Compound; Symmetry; Functional; Remark; DOS within ~0.4 eV of EF [states/eV per atom]
Hf2ZrPd9 intermetallic; P4/mmm, tetragonal; r²SCAN+SOC; doubtful: the average over energy may be far from the value at the Fermi level itself, and can even change the other way; 0.531
TiCu2Al intermetallic; Fm-3m, cubic; hybrid DFT (HSE06); -; 0.318